Simulation summary

ScCuOS in R-3m by PBEsol (remark: without LO-TO splitting) → top optical phonon 501 cm-1
CoNiZnGe in No. 216 by r2SCAN → energy of formation -0.13 eV/atom